Calculated properties

## amorphous InGaZnO4 of low density (5.24 g/cm³), O atom (bonded to 2 In and 1 Ga at 1.85 to 2.13 Å) (the lower in coupling of 2 such), defect-free, quenched sample 8
HSE06 on r²SCAN geometries results
remark: such values missed their lab check; a learned potential made the glass
quadrupole coupling C_Q of ¹⁷O: 3.25 MHz

## methylated a-SiO₂ representing SiOCH, with surface densities of 2.8 nm⁻² for Si-CH₃ and 1.4 nm⁻² for OH, inhibitor layer of dichlorodimethylsilane (bound by SiMe2Cl2 + H* → SiC2H6Cl* + HCl), 1.45 nm² supercell
HSE06-D3(BJ)//r²SCAN+rVV10 results
remark: r2SCAN+rVV10 missed its lab check on layers' densities and losses; another form might fill its gaps; one patch of a glass that a learned potential made; the slab may have a lower form; this layer may not form
reaction energy per added molecule (from 0 to 0.7 per nm²): -0.50 eV
reaction energy per added molecule (from 0.7 to 1.4 per nm²): 0.73 eV